Simulation summary

crystal & case & functional & remark & result \\
\hline
the reaction Rh(acac)3* → Rh(CH3C(O)CHC(CH2)O)(acac)2* + H* on Rh(111) precovered with 11.4 Al per nm² & 1.57 nm² cell, acac: acetylacetonate & harmonic transition-state theory on optB88-vdW//rev-vdW-DF2 & the same calculation in rev-vdW-DF2 missed its lab check on clean surfaces' barriers; the surface itself rearranges; the layer has a lower arrangement that the search missed; the search may have missed a lower arrangement of the layer; may be too fast, as any rise to the separated fragments isn't counted & log10(k$_{f}$/s⁻¹) at 200 °C 5.3; log10(k$_{f}$/s⁻¹) at 300 °C 6.5; log10(k$_{f}$/s⁻¹) at 400 °C 7.4 \\
the reaction Ru(EtCp)2* → Ru(EtCp)* + (EtCp)* on Ru(10-15) precovered with 11.8 H per nm² & 1.69 nm² cell & harmonic transition-state theory on rev-vdW-DF2 & this method missed its lab check on clean surfaces' barriers; an adsorbate's ring lies on the surface, and has nearly left its metal; an adsorbed state may be short-lived; may be too fast, as any rise to the separated fragments isn't counted & log10(k$_{f}$/s⁻¹) at 200 °C 7.1; log10(k$_{f}$/s⁻¹) at 300 °C 8.2; log10(k$_{f}$/s⁻¹) at 400 °C 8.9 \\
the reaction NH3* + F* → NH2* + HF* on Ir(100) & - & harmonic transition-state theory on r2SCAN+rVV10//rev-vdW-DF2 & the same calculation in rev-vdW-DF2 missed its lab check on barriers; a lower minimum lies just before the saddle & log10 k$_{fwd}$ (s⁻¹ per site, unit coverages) at 200 °C 3.4; log10 k$_{fwd}$ (s⁻¹ per site, unit coverages) at 300 °C 4.9; log10 k$_{fwd}$ (s⁻¹ per site, unit coverages) at 400 °C 5.9 \\
reaction of adsorbed N$_{2}$H$_{4}$ with adsorbed Cl to give adsorbed NH$_{2}$NH and adsorbed HCl on Mo(321) pre-covered with 7.2 Cl atoms per nm² & surface cell area 1.11 nm² & harmonic transition-state theory on r2SCAN+rVV10//rev-vdW-DF2 & the same calculation in rev-vdW-DF2 missed its lab check on clean surfaces' barriers; the barrier may be too high, as the path starts above the reactants' lowest state & log10 k$_{fwd}$ (s⁻¹ per site, unit coverages) at 200 °C -3.9; log10 k$_{fwd}$ (s⁻¹ per site, unit coverages) at 300 °C -0.8; log10 k$_{fwd}$ (s⁻¹ per site, unit coverages) at 400 °C 1.4; log10 of the site-normalized backward rate constant in s⁻¹ at unit coverages, 300 °C 11.0 \\